Computed values

1. KDyS2 (R-3m): r2SCAN+rVV10 (remark: 4f moments left out) net spin moment 0.00 μB/atom
2. chalcopyrite NaPN2 (I-42d): r2SCAN+rVV10 net spin moment 0.00 μB/atom
3. Sr2ZnO2Cl2 (I4/mmm): hybrid DFT (HSE06) net spin moment 0.00 μB/atom
4. CrTc2O8 (C2/m): r2SCAN+rVV10 net spin moment 0.00 μB/atom
5. EuIn2 (P63/mmc): DFT (r2SCAN) net spin moment 2.34 μB/atom
6. BaNi2P4 (Cmce): DFT (r2SCAN) net spin moment 0.00 μB/atom
7. MoSi2O5(AsO4) (Ccce): r2SCAN+U net spin moment 0.00 μB/atom
8. Na10Mn13P12 (Pmm2): DFT (r2SCAN) (remark: the magnetic order is undecided) net spin moment 0.14 μB/atom
9. MgPtF6 (R-3): DFT (r2SCAN) net spin moment 0.00 μB/atom
10. TlSrF4 (P4/mmm): DFT (PBE) net spin moment 0.00 μB/atom
11. ScMoI2Br4 (Pmma): r2SCAN+U+rVV10 net spin moment 0.00 μB/atom
12. LiVF3 (R32): r2SCAN+rVV10 net spin moment 0.00 μB/atom
13. Sr2VTcO6 (Cmmm): r2SCAN+U net spin moment 0.10 μB/atom
14. Ba2SiP4 (I-42d): LAK net spin moment 0.00 μB/atom
15. Ca2BC2 (I4/mmm): DFT (r2SCAN) net spin moment 0.04 μB/atom
16. MgBe2F6 (C2): r2SCAN0 net spin moment 0.00 μB/atom
17. LuOCl (Pmmn): DFT (r2SCAN) net spin moment 0.00 μB/atom
18. Fe3PtH (Pm-3m): DFT (r2SCAN) net spin moment 1.78 μB/atom
19. NbAs (I41md): r2SCAN+rVV10 net spin moment 0.00 μB/atom
20. Cu7Mn2O8 (C2/m): DFT (r2SCAN) net spin moment 0.29 μB/atom
21. CsPrHgSe3 (Cmcm): DFT (r2SCAN) (remark: 4f moments left out) net spin moment 0.00 μB/atom
22. AgCo3CrSe5 (Pm): DFT (r2SCAN) net spin moment 0.00 μB/atom
23. LiSbS2 (C2/c): hybrid DFT (HSE06) net spin moment 0.00 μB/atom
24. FeWO4 (F-43m): DFT (PBE) net spin moment 0.67 μB/atom
25. HfTiNbB6 (P-6m2): DFT (r2SCAN) net spin moment 0.00 μB/atom
26. Cs2Rb2IrO4 (C2/m): DFT (r2SCAN) net spin moment 0.00 μB/atom
27. Be2CoO3 (Cmc2_1): DFT (r2SCAN) net spin moment 0.00 μB/atom
28. CsYZn3Se5 (R3m): r2SCAN+rVV10 net spin moment 0.00 μB/atom
29. LuPt (Pm-3m): DFT (r2SCAN) net spin moment 0.00 μB/atom
30. K2P3 (Fmmm): HSEsol net spin moment 0.00 μB/atom
31. Na2Fe3O8 (C2/m): DFT (r2SCAN) net spin moment 0.15 μB/atom
32. Na2AgF6 (P2_1/c): r2SCAN+rVV10 (remark: the magnetic order is undecided) net spin moment 0.11 μB/atom